Q: What does PBE+D3(BJ) give for the titanium iridium bromide TiIrBr<sub>6</sub> (space group C2/c, No. 15)?
A: The crystallographic density D<sub>x</sub> is 5.644 g/cm3, the avg. NN distance r<sub>NN</sub> is 2.503 Å, the lattice parameter a is 12.46 Å, the b-axis length is 10.90 Å, the lattice constant c is 6.329 Å and the β (conventional cell) is 99.75 deg.

Q: What does DFT (PBEsol) give for CsCl-type ruthenium monosilicide (space group Pm-3m, No. 221) (-1.5% uniaxial deformation along [001])?
A: The crystallographic density D<sub>x</sub> is 8.735 g/cm3, the avg. NN distance r<sub>NN</sub> is 2.517 Å, the d<sub>min</sub>(Si–first shell) is 2.517 Å, the distance from silicon to the furthest atom in its first coordination sphere is 2.517 Å and the average lateral strain is 0.338 %.
In the lab, unstrained RuSi (β, B2, Pm-3m) shows a density of 8.5 g/cm³.

Task: estimate the DFT (PBE) result for willemite-II trisilicon tetranitride (+1% uniaxial deformation along [001]).
Answer: crystallographic density D<sub>x</sub> 3.401 g/cm3, avg. NN distance r<sub>NN</sub> 1.756 Å, d<sub>min</sub>(N–first shell) 1.756 Å, distance from nitrogen to the furthest atom in its first coordination sphere 1.758 Å and average lateral strain -0.341 %
In the lab, unstrained Si3N4 (β, P63/m) shows a density of 3.2 g/cm³ (whisker).

Q: What does PBE+D3(BJ) give for TaMoSe<sub>3</sub>Te (space group P3m1, No. 156)?
A: The crystallographic density D<sub>x</sub> is 8.276 g/cm3, the avg. NN distance r<sub>NN</sub> is 2.592 Å, the lattice parameter a is 3.405 Å, the lattice constant c is 12.82 Å and the Ta-site bond length averaged over the 6 nearest neighbours is 2.591 Å.